First-principles data

(0001) surface of β-Si3N4 with NH2 and NH coverages of 6.0 and 6.0 nm⁻², surface N atom (bonded to 2 H and Si, and to Hf of the adsorbate; donating an H bond to N; 0.1 Å above the adsorbate-free surface's top heavy atom; one of 3 alike) beside the adsorbed product of the step N-H* + Hf(OMe)4 → N-Hf(OMe)3* + MeOH, 0.67 nm⁻² coverage | HSE06 ΔSCF on r2SCAN+rVV10 geometries (remark: its lab check passed, but had no case like this; the product may have lower forms) | BE(N 1s) relative to E_vac of the surface prior to adsorption (single-line experimental calibration): 402.22 eV | N 1s binding energy shift relative to the substrate peak: 1.79 eV